First-principles data

When HfS2 (P-3m1) with Ta replacing 4.17% of the Hf atoms, i.e. 6.2×10²⁰ Ta atoms per cm³ (bulk vdW solid, neutral dopant array, undoped-host lattice parameters from r2SCAN+rVV10, site point group -3m, SOC off) is calculated with TASK on r2SCAN+rVV10 geometries (remark: not checked against measurements; another form is close in energy, and other methods may prefer it), the theoretical centroid of the majority-spin Ta d-derived in-gap level, measured from the valence band maximum is 1.45 eV, the theoretical bottom of the majority-spin Ta d level in the gap, above the valence band edge is 1.35 eV, the theoretical upper edge of the majority-spin tantalum d level in the band gap above the valence-band maximum is 1.48 eV, the majority-spin in-gap Ta d level occupation is 100 % and the percentage of the majority-spin Ta d level in the gap residing on Ta is 53 %.